DFT results

## single Au atom adsorbed on monolayer 1T-ZrS2
transition-state theory on r²SCAN+rVV10 results
remark: this method missed its lab check on barriers; may depend on the cell and k-mesh
rate constant k_hop(25 °C) per path, easiest direction: 5.4e+07 s⁻¹
rate constant k_hop(100 °C) per path, easiest direction: 4.4e+08 s⁻¹
rate constant k_hop(250 °C) per path, easiest direction: 4.8e+09 s⁻¹
rate constant k_hop(400 °C) per path, easiest direction: 1.8e+10 s⁻¹